Calculated properties

At the r2SCAN level, fcc Cu(110) with one adsorbed S atom per cell (108 Å² surface cell) shows a mean Cu-S nearest-neighbour distance for bonds between added atoms and the substrate of 2.37 angstrom.

According to HSE06, zirconium on the gallium site in β-Ga2O3 (charge-state-specific ground-state geometry) (remark: not checked against measurements) has a lowest eigenvalue of the elastic dipole tensor in charge state +1, with the Fermi level at the VBM (positive for lattice expansion) of 8.2 eV, a middle eigenvalue of the elastic dipole tensor, charge state +1, E_F at the valence band maximum (positive for lattice expansion) of 9.5 eV and a P_1 in the +1 charge state for E_F = E_v (elastic dipole principal values ordered P_1 ≥ P_2 ≥ P_3, positive for dilatation of the crystal) of 10.9 eV.

According to ωB97M-V/SMD//B3LYP-D4 with no outer waters, aqueous CH2N4 (singlet, protonated at ring N; ligand, in any protonation state: tetrazolate) has a HOMO energy of -11.081 eV, a lowest virtual orbital energy ε_L (possibly a diffuse state) of 1.472 eV, an implicit solvation energy of -57.6 kJ mol⁻¹ and a net dipole moment of 7.49 D.

At the r²SCAN with HSE06 band edges level, an argon interstitial in rhombohedral BaO3Ti (remark: the carriers may be the host's own; a lower state may be missing; the guest may have taken a host atom's site; such peaks were too low in GaN) shows a peak emission energy E_em for electron capture at charge +3 (if radiative) of 2.21 eV.